DFT results

Calculations on an isolated system of one neutral scandium atom and one neutral platinum atom (most stable electronic state found within the spin-unrestricted approach) with scalar-relativistic r2SCAN yield a total spin squared ⟨S²⟩ at an interatomic distance of 0.7 Å of 0.77, a total spin squared ⟨S²⟩ at an interatomic distance of 0.8 Å of 0.76, a total spin squared ⟨S²⟩ at an interatomic distance of 0.9 Å of 0.76, a total spin squared ⟨S²⟩ at an interatomic distance of 1 Å of 0.76, a total spin squared ⟨S²⟩ at an interatomic distance of 1.1 Å of 0.76 and a total spin squared ⟨S²⟩ at an interatomic distance of 1.2 Å of 0.76.

Calculations on gaseous SnH(NMe2)2 (name: bis(dimethylamido)hydridotin) with ωB97M-V//ωB97X-D3(BJ) (remark: not checked against measurements) yield an adiabatic IP of 6.32 eV, a vertical electron affinity (VEA) of 1.35 eV, an EA_ad of 2.07 eV and an anion vertical detachment energy of 2.44 eV.